Compound  Space group  Method  Enthalpy of formation [eV atom⁻¹]
Na2LaInF8  Pmmm  r²SCAN  -3.41
K2IrCuH6  P-3m1, no. 164  r²SCAN  -0.35